Computed values

1. SH + H on Ge(100)-(2×1), one each per dimer, SH same-side along the row, recoil ejection of H from the surface, kick along the outward normal to the H atom, which has 1 H-S bond to the surface and is outermost, 1.28 nm² cell at 0 K: r²SCAN length of its H-S bond to the surface (before the kick) 1.35 Å, Bader charge of the kicked H (before the kick) 0.02 e, mean Bader charge of the S bonded to it (before the kick) -0.38 e
2. GaN (0001) surface, 2×2, Ga adatoms, otherwise adsorbate-free, reaction Zn(C2H5)2(g) → ZnC2H5* + C2H5* (dissociative adsorption; ZnC2H5 goes to the Ga rest atom and C2H5 to the Ga adatom) at an adatom and the nearest rest atom (bare Ga and bare Ga), 1.05 nm² cell: RPBE//r2SCAN+rVV10 (remark: not checked against measurements; one fragment hasn't reached its own site; other bonds change too) reaction energy (from the separated reactants to the product) -0.54 eV
3. GaF<sub>3</sub> in amorphous form, reaction Ga* + 3 F* + 3 HCOOH(g) → Ga vacancy + Ga(HCOO)3(g) + 3 HF(g) at a top Ga atom (originally bonded to 5 F), 1.39 nm² cell: RPBE//r2SCAN+rVV10 (remark: r2SCAN+rVV10 missed its lab check on which materials etch; one site of one small amorphous model) overall reaction energy per atom removed 1.59 eV
4. amorphous WO<sub>3</sub> network, one N2 molecule: transition-state theory on rev-vdW-DF2 on r2SCAN+rVV10 geometries (remark: not checked against measurements; a learned potential made the glass; its cells are open ones, with large voids; uncertain by an order of magnitude or more; a real film may be far more permeable; in some cells the gas only turns or shifts at the saddle, or a lower path may be missing, or the top is approximate, as no saddle converged, or what the saddle joins is unconfirmed, or the barrier is only a lower bound for its path) log10 of the permeability in mol/(m s Pa) (dilute gas, 25 °C, median over 3 cells) -11.3, log10 of the permeability in mol/(m s Pa) (dilute gas, 200 °C, median over 3 cells) -11.8, log10 of the permeability in mol/(m s Pa) (dilute gas, 400 °C, median over 3 cells) -12.0
5. bilayer of PtSSe (Se-Pt-S from the bottom) on PtSSe (S-Pt-Se from the bottom) in AbC AbC stacking, sites lettered from the bottom, anions in capitals: HSE06 on r2SCAN+rVV10 geometries (remark: not checked against measurements) valence band maximum relative to the vacuum above (at 0.23 of the way from Γ to K) -6.586 eV, share of the valence band maximum on layer 1 from the bottom 50 %, share of the valence band maximum on layer 2 from the bottom 50 %, conduction band minimum relative to the vacuum above (at 0.50 of the way from Γ to M) -4.902 eV, share of the conduction band minimum on layer 1 from the bottom 50 %, share of the conduction band minimum on layer 2 from the bottom 50 %
6. amorphous InGaZnO_x (In/Ga/Zn molar ratio 2/1/1), Ga atom (with a share of the trapped electrons; neighbours O at 1.86, 1.88 and 2.03 Å; nearest metal Ga at 2.48 Å; 1.64 Å from the defect) at an O vacancy holding one H (charge -1; as H on metal; the missing O was bonded to 1 In, 2 Ga and 1 Zn; nearest metals Ga at 1.6 Å, Ga at 1.6 Å, Zn at 2.1 Å, In at 2.1 Å and In at 3.7 Å): LAK on r2SCAN geometries (remark: such values missed their lab check; a learned potential made the glass; it may ionize in a larger cell; metals trap two of the electrons, and in HSE06 such forms are almost never as stable as charge +1) quadrupole coupling C_Q of ⁷¹Ga -24.2 MHz, field-gradient asymmetry η 0.71
7. α-AlF3(01-12) at its sixfold site, reaction Al* + 3 F* + 3 H2(g) → Al vacancy + AlH3(g) + 3 HF(g) at a top Al atom (originally bonded to 6 F), 1.92 nm² cell: RPBE//r2SCAN+rVV10 (remark: r2SCAN+rVV10 missed its lab check on which materials etch) overall reaction energy per atom removed 8.12 eV
8. reaction [Co(H<sub>2</sub>O)<sub>6</sub>]²⁺ + C<sub>4</sub>H<sub>5</sub>NO<sub>4</sub>²⁻ ⇌ [Co(C<sub>4</sub>H<sub>5</sub>NO<sub>4</sub>)(H<sub>2</sub>O)<sub>3</sub>] + 3 H<sub>2</sub>O in aqueous solution, ligand, in any protonation state: L-aspartate: PBE0-D3(BJ)/SMD//B3LYP-D4 with no outer waters (remark: the same calculation in ωB97M-V/SMD missed its lab check; the method's mean absolute error on like measurements is 10.0 log units) log10 of the binding constant at 25 °C 21.0
9. bare β-Si3N4(0001), reaction BCl3 → BCl2* + Cl* (dissociative adsorption), 1.50 nm² cell: HSE06-D3(BJ)//r2SCAN+rVV10 (remark: not checked against measurements) adsorption energy before reaction (negative if bound) -2.03 eV, reaction energy (from the separated reactants to the product) -4.61 eV
10. H diffusion along the coincidence interface of Ru(0001) with Ta-terminated WC-type TaN(0001), matched at 16:13 surface cells, rotated by 13.9°, TaN strained by 2.2% and 2.2%: RPBE (remark: the same calculation in r2SCAN missed its lab check; an idealized interface) energy of the substitutional H above the most stable state of H there 1.35 eV, energy of the interstitial H above the most stable state of H there 0.00 eV
11. substitutional S at the C site near the interface between SiO<sub>2</sub> and the polar faces of 4H-SiC, 1.2 Å into the 4H-SiC from interface 1, the Si face, (0001), of 4H-SiC against SiO2, at a site bonded to 4 Si: HISS (remark: one site in one model; the same calculation in HSE06 missed its lab check) effective correlation energy U (charge +1) 0.04 eV
12. Pca2_1 ZrO<sub>2</sub>(111) ferroelectric capacitor with Au(111) electrodes under short-circuit boundary conditions, 6 cation planes thick, fcc Au strained to fit the film, abrupt single-domain model, polarization counted from cubic fluorite: r2SCAN+rVV10 (remark: not checked against measurements) lower principal strain of the electrode to fit the film (positive if tensile) -6.8 %, higher principal strain of the electrode to fit the film (positive if tensile) -4.3 %